At the r2SCAN level, Sr2Ta5O9 (P4/mmm) shows a calculated density of 9.87 g/cc, an energy above the convex hull of competing phases of 48 meV per atom, a cohesive energy of 7.09 eV per atom and an electronic DOS g(EF) of 0.13 per eV per atom.